Computed values

When Ti2NbO6 (space group C2) is calculated with r2SCAN, the E_form is -3.09 eV atom⁻¹.
We ran r2SCAN on orthorhombic VMg2N3 (space group Cmc2_1) and found that its E_form is -1.16 eV atom⁻¹.
We ran r2SCAN on trigonal AlSiP (space group P3m1) (without spin polarization) and found that its E_form is -0.47 eV atom⁻¹.
We ran r2SCAN on trigonal AlSiCN (space group P3m1) and found that its E_form is -0.46 eV atom⁻¹.
We ran r2SCAN on TaCo4Ga3 (space group I4/mmm) and found that its E_form is -0.27 eV atom⁻¹.
When triclinic ordered TiGe0.125Si0.875 (space group P-1) is calculated with r2SCAN, the E_form is -0.77 eV atom⁻¹.
We ran r2SCAN on luzonite-type Ga0.75Al0.25As and found that its E_form is -0.49 eV atom⁻¹.
We ran r2SCAN on Co3Ni (space group Pm-3m) and found that its E_form is -0.01 eV atom⁻¹.
When Ti2Ni3Zn (space group P-3m1) is calculated with r2SCAN, the E_form is -0.39 eV atom⁻¹.
When monoclinic Mo5Ti (space group C2/m) is calculated with r2SCAN, the E_form is -0.12 eV atom⁻¹.
When TaNbC2 (space group R-3m) is calculated with r2SCAN, the E_form is -0.67 eV atom⁻¹.
When Li2NiSn2 (space group I41/amd) is calculated with r2SCAN, the E_form is -0.34 eV atom⁻¹.
When La2O (space group Fd-3m) is calculated with r2SCAN, the E_form is -1.90 eV atom⁻¹.
When tetragonal Nb5Te4 (space group I4/m) is calculated with r2SCAN, the E_form is -0.44 eV atom⁻¹.
We ran r2SCAN on Ca5As4P4 (space group C2/m) and found that its E_form is -1.05 eV atom⁻¹.
We ran r2SCAN on tetragonal Pd2PrSi2 (space group I4/mmm) and found that its E_form is -0.96 eV atom⁻¹.